At the r2SCAN meta-GGA level, CaBi4O9 (space group P2/c) shows a shear elastic modulus of 42 GPa and a Young modulus of 108 GPa.
At the the study of a defect (r2SCAN, against HSE06's band edges) level, Ni on In's site in brownmillerite Sr2In2O5 (space group Ima2) shows a mid-gap defect formation energy in the most favourable chemical-potential limit of 0.51 eV.